r2SCAN meta-GGA predicts that ScPt$_{3}$B (P4/nmm, No. 129) has a magnetic moment per atom of 0.0 μ_B/atom.

r2SCAN meta-GGA gives MgZn$_{2}$O$_{3}$ (R3m, No. 160) (temperature: 300) a phonon thermal conductivity κ$_{ph}$ in the direction where it is highest, from the Boltzmann equation with r2SCAN at 300 K of 37.99 W/(m·K), a directionally averaged lattice thermal conductivity κ$_{l}$ at 300 K for a monoisotopic composition (Peierls–Boltzmann equation, r2SCAN) of 35.99 W/(m·K), a τ$_{4ph}$⁻¹/τ$_{tot}$⁻¹ for heat-carrying modes (r2SCAN-BTE, T = 300 K) of 8.7 %, a mean free path above which phonons carry half of the heat at 300 K (Boltzmann transport, r²SCAN) of 73.0 nm, a κ$_{L}$ along a at 300 K (BTE, r2SCAN) of 37.99 W/(m·K) and a lattice thermal conductivity along the b axis at 300 K (BTE, r2SCAN) of 37.99 W/(m·K).

HSEsol gives Cr$_{2}$Ti$_{2}$O$_{7}$ (P-1, No. 2) a static dielectric constant κ of 18.

r2SCAN meta-GGA gives Sr3PbHf4Ge4O20 (P2) a volume of 14 A^3/atom.

DD-r2SCANH with spin-orbit coupling gives WVRbO6 (Cc) a calculated E$_{g}$ of 4.5 eV.

r2SCAN+rVV10 predicts that Tl$_{2}$SeO$_{3}$ (thallium(I) selenite) (P-3, No. 147) has a G-modulus of 5 GPa and a Young's modulus of 15 GPa.

r2SCAN meta-GGA predicts that a (112)-oriented ThPtSi$_{3}$ surface (I4mm, No. 107) has a γ$_{surf}$ of 1.1 J m-2.

a learned potential, harmonic, on a structure that the potential relaxed and DFT didn't predicts that HfTi$_{3}$Ir$_{4}$GeSb$_{3}$ (P-4m2, No. 115) has a lowest Γ-point optical phonon frequency from a machine-learned potential (negative if imaginary) of 61 cm⁻¹, a highest Γ-point phonon frequency without LO-TO splitting (machine-learning potential) of 297 cm⁻¹, a phonon ω$_{min}$ over cell-doubling q (ML potential, < 0 if imaginary) of 30 cm⁻¹, a MLIP minimum phonon frequency ω$_{min}$ (negative if imaginary, otherwise 0) of 0 cm⁻¹, a maximum phonon frequency (machine-learning potential) of 299 cm⁻¹ and a mean phonon frequency ⟨ω⟩ (MLIP) of 173 cm⁻¹.

r2SCAN meta-GGA gives a (113)-oriented TaV$_{2}$P surface (Cmcm, No. 63) a γ$_{surf}$ of 2.8 J m-2.

vdW-DF-cx predicts that In2MoS2 (R-3m) has an enthalpy of formation of -0.6 eV atom⁻¹.

DD-RSH-CAM with spin-orbit coupling predicts that LiAlSi$_{2}$As$_{4}$ (I-4, No. 82) has a calculated E$_{g}$^dir − E$_{g}$ (DD-RSH-CAM) of 0.00 eV.

r2SCAN meta-GGA predicts that Sr$_{2}$IrO$_{4}$ (distrontium iridium tetroxide) (P-62m, No. 189) has an enthalpy of formation of -2.1 eV atom⁻¹.

Boltzmann equation in r2SCAN+rVV10, with Se's mass set to 31 gives CdIn$_{4}$P$_{4}$Se (R3m, No. 160) (temperature: 300, mass of: Se, mass: 31.0) an off-diagonal share of the phonon thermal conductivity at 300 K from r2SCAN Boltzmann transport with one atomic species assigned a different mass of 0.44 %, a Γ$_{4ph}$/Γ$_{total}$ of heat-carrying phonons at 300 K (r2SCAN, BTE, mass of one element changed) of 26.9 %, a Λ$_{50}$ at 300 K (phonon BTE, r2SCAN, mass of one element changed) of 155.6 nm, a lattice thermal conductivity along the a axis at 300 K from the Boltzmann transport equation in r2SCAN with the atomic mass of one element changed of 19.79 W/(m·K), a κ$_{L}$ along b at 300 K (r2SCAN, phonon BTE, modified mass for one element) of 19.79 W/(m·K) and a phonon thermal conductivity in the c direction at 300 K from the BTE with r2SCAN force constants and one element assigned a different mass of 12.53 W/(m·K).

r2SCAN+rVV10 gives the (11-22) surface of U2Mo (P6/mmm) a γ$_{surf}$ of 2.6 J m-2.

r2SCAN+rVV10 predicts that a (0001)-oriented KTaSe$_{2}$ surface (P6$_{3}$/mmc, No. 194) has a γ$_{surf}$ of 0.6 J m-2.

Boltzmann equation in r2SCAN+rVV10, with K's mass set to 132.9 predicts that CsK$_{2}$TaTe$_{4}$ (Pnma, No. 62) (temperature: 300, mass of: K, mass: 132.9) has a mean phonon Γ/ω at 300 K (r2SCAN BTE, atomic mass of one species altered) of 9.23 %.

Boltzmann equation in r2SCAN predicts that CsLaSiO$_{4}$ (P2$_{1}$2$_{1}$2$_{1}$, No. 19) (temperature: 300) has a r2SCAN direction-averaged lattice thermal conductivity κ$_{L}$ at 300 K of 0.77 W/(m·K), a smallest eigenvalue of the κ$_{L}$ tensor at 300 K (r2SCAN-BTE) of 0.74 W/(m·K), a κ$_{ph}$ anisotropy ratio (max/min, 300 K, r2SCAN-BTE) of 1.08, an average frequency-normalised phonon linewidth at 300 K (Boltzmann transport, r2SCAN) of 5.00 % and an off-diagonal fraction κ$_{OD}$/κ$_{L}$ at 300 K (BTE, r2SCAN) of 42.00 %.

r2SCAN meta-GGA gives a (100) slab of HBO$_{2}$ (metaboric acid) (Pna2$_{1}$, No. 33) a γ$_{surf}$ of 0.3 J m-2.

r2SCAN+U gives Al2WO6 (P42/mnm) (temperature: 300, grain: 20) a κ$_{L}$ along c at 300 K (r2SCAN+U, phonon BTE) of 14.43 W/(m·K).

r2SCAN+rVV10 predicts that InGeSe$_{3}$ (R-3, No. 148) has a ρ of 5.52 g cm⁻³, a signed distance to the hull of all other phases (positive above) of -44 meV/atom and an E$_{coh}$ of 3.48 eV atom⁻¹.

r2SCAN meta-GGA predicts that Heusler AgAuZn$_{2}$ has a ρ of 11.66 g cm⁻³, a signed distance to the hull of all other phases (positive above) of -5 meV/atom, an E$_{coh}$ of 2.47 eV atom⁻¹ and an electronic density of states at the Fermi level N(E$_{F}$) of 0.23 per eV per atom.

r2SCAN meta-GGA gives HgGa$_{2}$Te$_{2}$ (P-6m2, No. 187) a G-modulus of 11 GPa and a Young's modulus of 27 GPa.

r2SCAN meta-GGA gives a (201)-oriented TiW$_{7}$ surface (P4/mmm, No. 123) a γ$_{surf}$ of 3.7 J m-2.

r2SCAN meta-GGA gives TiPt6Sn (P4/mmm) (no spin) a calculated E$_{g}$ of 0.0 eV.